Computed values

1. Ta3WMo2 (P4/mmm), (110) surface, 4.5 Å film: HSE06 (remark: doubtful: it includes the strain energy of another functional's geometry) surface energy 3.1 J m⁻²
2. SnPb$_4$Se$_2$Te$_3$ (C2/m), (010) face, 6.7-Å-thick slab: r2SCAN surface energy 0.5 J m⁻²
3. ZrAg$_2$Sr$_2$S$_5$ (C2/m), (010) face, 3.9-Å-thick slab: HISS (remark: doubtful: it includes the strain energy of another functional's geometry) surface energy 0.4 J m⁻²
4. Zr$_7$Sc (Immm), (010) face, 9.8-Å-thick slab: HSE06 (remark: doubtful: it includes the strain energy of another functional's geometry) surface energy 1.9 J m⁻²
5. Hf2N (Pnnm), (001) surface, 9.6 Å film: LDA+SOC (remark: doubtful: it includes the strain energy of another functional's geometry) surface energy 2.7 J m⁻²
6. ZnTi$_5$Sb$_2$ (I4/mcm), (101) face, 9.2-Å-thick slab: PBEsol surface energy 1.7 J m⁻²
7. GaCu$_2$AgS$_4$ (Pmn2$_1$), (110) face, 9.7-Å-thick slab: HSE06 (remark: doubtful: it includes the strain energy of another functional's geometry) surface energy 0.2 J m⁻²
8. TiTaAl4 (Cmcm), (010) surface, 12.2 Å film: HSE06 (remark: doubtful: it includes the strain energy of another functional's geometry) surface energy 1.9 J m⁻²
9. LuGdO$_3$ (Pnma), (001) face, 8.4-Å-thick slab: r2SCAN (remark: doubtful: it includes the strain energy of another functional's geometry) surface energy 1.4 J m⁻²
10. Zr2NbCN2 (P-3m1), (10-10) surface, 11.1 Å film: r2SCAN surface energy 2.5 J m⁻²
11. Cd$_2$MgS$_2$Se (Imm2), (100) face, 6.2-Å-thick slab: PBEsol surface energy 0.5 J m⁻²
12. Ti$_6$C$_2$O (P4$_2$/mnm), (001) face, 18.3-Å-thick slab: r2SCAN surface energy 3.3 J m⁻²